When a Ga atom (bonded to 4 O; 3.57 Å from the defect) at interstitial H (charge -1; as H on metal; nearest metals Ga at 1.6 Å, In at 2.6 Å, Zn at 2.7 Å, In at 3.4 Å and Ga at 3.6 Å) in InGaZnO4 (amorphous, low density, 4.75 g/cm³) is calculated with LAK on r2SCAN geometries (remark: such values missed their lab check; a learned potential made the glass; usually not the lowest form at this charge; the sign means little, as η is near 1), the nuclear quadrupole coupling constant C_Q of ⁷¹Ga is -13.0 MHz.